Simulation summary

| Compound | Symmetry | Case | Functional | Remark | Result |
|---|---|---|---|---|---|
| RbZn$_{2}$BO$_{3}$Cl$_{2}$ | R32 | 300 K | r2SCAN meta-GGA | - | a-axis lattice thermal conductivity of a single 100 nm grain 1.4 W m-1 K-1; b-axis κ$_{ph}$ within one 100 nm crystallite 1.4 W m-1 K-1; κ$_{L}$ ∥ c (within one 100 nm grain) 0.69 W m-1 K-1 |
| YWC2 | Pnma | electrons | r²SCAN with spin–orbit coupling | The undoped crystal's own electrons and holes change the coefficient by 10 μV/K or more up to 10²¹ per cm³ at 300 K, up to 10²¹ at 600 K and up to 10²¹ at 900 K, and the second set's often at heavier doping and lower temperature too. Those values, of which some even have their sign reversed, hang on the overlap, and on giving electrons and holes the same relaxation time. r2SCAN can close a real gap. HSE06 gives these bands no gap | Seebeck coefficient (1e+18 cm⁻³ doping, 600 K) -1 uV/K; Seebeck coefficient (1e+19 cm⁻³ doping, 600 K) -1 uV/K; Seebeck coefficient (1e+20 cm⁻³ doping, 600 K) -1 uV/K; Seebeck coefficient (1e+21 cm⁻³ doping, 600 K) 0 uV/K |